{"compound": "polar orthorhombic (Pca21) HfO2 with Sn on 6.25% of the cation sites", "system": "(001) film at -2% biaxial strain, one quasi-random Hf30Sn2O64 cell, single domain, axis 1 the long one and 3 along the polarization as counted from fluorite", "method": "r²SCAN", "remark": "not checked against measurements", "elastic constant C11 [GPa]": 455, "elastic constant C22 [GPa]": 425, "elastic constant C33 [GPa]": 437, "elastic constant C23 [GPa]": 153, "elastic constant C13 [GPa]": 133, "elastic constant C12 [GPa]": 195}
{"compound": "reaction Ru(dmbd)(CO)2* → Ru(CO)2* + dmbd* on Ru(10-11)", "system": "dmbd: 2,3-dimethylbutadiene", "method": "rev-vdW-DF2", "remark": "this method missed its lab check; DFT didn't follow the whole path", "activation barrier from the adsorbed reactant [eV]": 0.71}
{"compound": "the gas-phase ion-pair formation e⁻ + SiEt → Si⁻ + C2H5⁺ + e⁻", "method": "PBE0-D3(BJ)//ωB97X-D3(BJ)", "remark": "not checked against measurements", "thermochemical threshold energy at 0 K [eV]": 9.49}
{"compound": "bare Mo(110) facet", "system": "reaction Cl* + AlMe2* → AlMe2Cl (ligand's removal by a reducing agent's fragment; following AlMe2Cl → AlMe2* + Cl*; the grafted Al is bonded to three Mo of the surface), 1.12 nm² surface cell", "method": "RPBE//r2SCAN+rVV10", "remark": "not checked against measurements", "activation barrier [eV]": 0.40, "overall barrier (largest rise from any state to a later one, desorption included) [eV]": 1.32}
{"compound": "clean (111) facet of Cu", "system": "tricarbonyl(trimethylenemethane)ruthenium adsorbed on a full inhibitor layer of diethyl sulfide (bound by Et2S → C4H9S* + ½ H2; 2.7 per nm²), 1.48 nm² supercell", "method": "transition-state theory on optB88-vdW//r2SCAN+rVV10", "remark": "not checked against measurements; with estimated vibrations", "log10 of the rate constant of molecular desorption in s⁻¹ (150 °C)": 12.9}
{"compound": "HI(ad) → H(ad) + I(ad) on IrSi(011) (Si termination, b < a < c)", "method": "RPBE//rev-vdW-DF2", "remark": "not checked against measurements", "reaction energy (each species adsorbed separately) [eV]": -1.46}
{"compound": "gaseous GeI", "system": "name: iodogermylidyne radical", "method": "ωB97M-V//ωB97X-D3(BJ)", "change in the cation's energy on relaxing from the neutral's geometry [eV]": -0.08, "change in the anion's energy on relaxing from the neutral's geometry [eV]": -0.19}
{"compound": "an isolated pair of neutral Y and Tl atoms", "system": "lowest electronic state found, spin-unrestricted", "method": "scalar-relativistic LDA", "remark": "unlike r2SCAN's", "net number of unpaired spins (0.7 Å apart)": 0.00, "net number of unpaired spins (1.2 Å apart)": 0.00}
{"compound": "Ge(110) with adsorbed H covering the rest of the surface", "system": "band of the bend of GeH bonded to three Ge (4 modes per cell) at the reacting site after the step SiH4(g) → SiH3* + H* (at two bonded surface atoms (bare Ge and bare Ge)), cell area 1.4 nm²", "method": "rev-vdW-DF2", "remark": "not checked against measurements; the product may have lower forms", "infrared intensity (per cell, field normal to the surface) [km/mol]": 3.3}
{"compound": "O-deficient, Mg-doped monoclinic HfO2 (P21/c), 3.12% of cation sites holding Mg and 1.56% of O sites empty for charge neutrality", "system": "on a (111) polar-phase template at +2% epitaxial strain, in its own energetically favored orientation, one Hf31MgO63 quasirandom configuration", "method": "HSE06 on r2SCAN+rVV10 geometries", "remark": "not checked against measurements", "energy relative to the polar Pca21 film [meV per formula unit]": -2.9}
{"compound": "5-fold site of α-AlF3(01-12)", "system": "reaction AlI2* + F* → Al vacancy + AlFI2(g) at a top Al atom (originally bonded to 5 F), 1.92 nm² surface cell", "method": "RPBE//r2SCAN+rVV10", "remark": "not checked against measurements; a state may be metastable", "desorption energy of the etch product [eV]": 1.04}
{"compound": "electron ionization of gaseous PtCl2(CO)2 with neutral loss of PtCl2(CO) to leave CO⁺ and 2 free electrons", "method": "PBE0-D3(BJ)//ωB97X-D3(BJ)", "remark": "not checked against measurements", "thermochemical threshold energy at 0 K [eV]": 15.89}